Computed values

PBEsol run on copper mercury indium telluride (CuHgInTe₃) in Cm, monoclinic, (0 1 0) face, 8.9 Å film finished: theoretical band gap = 0.68 eV
optB88-vdW run on Cs2TiF6 in Fm-3m, (110) surface, 6.4 Å film finished: theoretical band gap = 5.12 eV
r2SCAN run on Hf-Ti-Nb-Pd compound HfTiNbPd in P4mm, tetragonal, (1 1 0) face, 9.2 Å film finished: theoretical band gap = 0.00 eV
PBEsol run on Ca2Ga3Al in Cm, (010) surface, 9.0 Å film finished: theoretical band gap = 0.00 eV
BEEF-vdW run on yttrium iron silicide (YFeSi) in P4/nmm, tetragonal, (1 0 0) face, 10.0 Å film finished: theoretical band gap = 0.00 eV
vdW-DF run on CsRh2As2 in I4/mmm, (100) surface, 8.0 Å film finished: theoretical band gap = 0.00 eV
GW (G0W0 from PBE) run on TlCl in Fm-3m, (001) surface, 12.7 Å film finished: theoretical band gap = 4.93 eV; vs expt.: bulk TlCl (Pm-3m): band gap = 3.22 eV (indirect)
HSE06 run on Hg₃S₂Te in Cc, monoclinic, (0 1 0) face, 6.5 Å film finished: theoretical band gap = 1.68 eV
r2SCAN run on strontium palladium phosphide (SrPd₂P₄) in I4/mmm, tetragonal, (1 0 0) face, 10.3 Å film finished: theoretical band gap = 0.00 eV
HSE06@PBE run on ferruccite (NaBF4) in Cmcm finished: theoretical band gap = 10.58 eV
HSE12s run on Hf-Pd-Au compound HfPd₂Au in P4/mmm, tetragonal, (1 1 0) face, 7.3 Å film finished: theoretical band gap = 0.00 eV
TASK run on cadmium mercury sulfide (CdHgS₂) in I4̄2d, tetragonal, (1 1 0) face, 4.1 Å film finished: theoretical band gap = 2.59 eV
HSE06 run on hafnium silicide (Hf₂Si), slab model of the (100) surface, about 10 Å thick, with Zr for the outermost Hf finished: theoretical band gap = 0.00 eV
HSE06 run on Fe-Pt-Ga compound FePt₃Ga in C2/c, monoclinic, (0 1 0) face, 14.5 Å film finished: theoretical band gap = 0.00 eV
HSE06 run on barium gold nitride (Ba₂AuN) in R3m, rhombohedral finished: theoretical band gap = 1.46 eV
HSE12s run on Mn-Al compound MnAl₅ in P6̄2m, hexagonal, (101̄0) face, 4.0 Å film finished: theoretical band gap = 0.00 eV